{"compound": "rhombohedral ordered ZnS₀.₆Se₀.₂Te₀.₂", "space_group": "R3m", "system": "biaxial ε_∥ = +3%, (101̄0) plane", "method": "Stillinger-Weber (force field)", "remark": "without LO-TO splitting", "ω_max(Γ) [cm^-1]": 432}